crystal; case; theory; remark; vertical level above valence band of amorphous Si3N4 (charge +1 to 0) [eV]; relaxation energy after the vertical transition (charge +1 to 0) [eV]; vertical level above valence band of amorphous Si3N4 (charge 0 to +1) [eV]; relaxation energy after the vertical transition (charge 0 to +1) [eV]; mass-weighted displacement ΔQ between the charge states (+1/0) [amu^½ Å]
Si dangling bond (backed by three N) near the interface of SiO2 on Si3N4 (model 2); at a depth of 2.4 Å in amorphous Si3N4 from interface 2; HSE06; "one site in one model; this method missed its lab check"; 3.04; 1.93; -0.37; 1.48; 2.6